Simulation summary

formula & symmetry & functional & max. thickness-shear k² [%] & highest e$_{31}$,f under substrate clamping [C/m2] & (e$_{31}$,f²/ε)_max [GPa] \\
\hline
CrSnSbO$_{6}$ & P4$_{2}$nm & r2SCAN+U and HSE06 & 0.0 & 0.06 & 0.04 \\
NiCr$_{2}$TiO$_{6}$ & R3 & r2SCAN+U and HSE06 & 3.5 & 0.77 & 4.7 \\